Computed values

Formula & Space group & Case & Theory & Volume [Å³/atom] \\
\hline
orthorhombic VMo₃S₈ & Imm2 & +0.5% uniaxial strain along [001] & DFT-LDA & 16.6 \\